AlAu [Pnma]; PBEsol; density of states within about 0.4 eV of the Fermi level: 0.239 states/eV per atom
ZrAl8B18 [C2/m], close pair; HSE12+SOC; density of states within about 0.4 eV of the Fermi level: 0.109 states/eV per atom
TiRhCo4 [F-43m], Mg substituting for Ti, 1 in 4; PBEsol (remark: doubtful); density of states within about 0.4 eV of the Fermi level: 1.232 states/eV per atom; spin polarisation near the Fermi level: -57.91 %; net spin moment of the cell: 25.54 μB; largest spin moment on one atom: 1.605 μB
La2RuZn3 [R-3m], neutral Ru vacancy defect (Vac(Ru)), 24 atoms/cell; PBEsol; density of states within about 0.4 eV of the Fermi level: 0.768 states/eV per atom
MgPt2Si2 [C2/m], neutral antisite Pt on the Mg sublattice (Pt(Mg)), 30 atoms/cell; PBEsol; density of states within about 0.4 eV of the Fermi level: 0.303 states/eV per atom
BaNi4O8 [R-3m]; PBEsol; density of states within about 0.4 eV of the Fermi level: 0.661 states/eV per atom; spin polarisation near the Fermi level: 54.29 %; largest spin moment on one atom: 0.716 μB
Si2C (disilicon carbide) [I-4m2], Ga-for-Si substitution (Ga(Si)) (next to 4 C), site fraction 1/20; HSE06; density of states within about 0.4 eV of the Fermi level: 0.116 states/eV per atom
Hf3N4Ti [Cmmm], Zr-for-Hf substitution (Zr(Hf)) (site 2 of 2), doped with 8.33% zirconium; N12; density of states within about 0.4 eV of the Fermi level: 0.397 states/eV per atom